tetragonal ordered Ge0.125Si0.875 (P-4m2), tin atom occupying a germanium lattice site, substitution level 1/4 by r2SCAN+SOC => substitution energy 0.6 eV
InGa2As3 (P1), Sn substituting for In, 1 in 6 by PET-OMat-S (machine-learned potential) => substitution energy 0.5 eV
monoclinic Sn6S2SeTe3 (C2/m), phosphorus atom occupying a tellurium lattice site (site 2 of 2), substitution level 1/9 by DFT-PBEsol => substitution energy 0.7 eV
orthorhombic CdRb2Ge (Cmcm), antimony atom occupying a germanium lattice site, substitution level 1/8 by PET-OMAD-S (machine-learned potential) => substitution energy -0.9 eV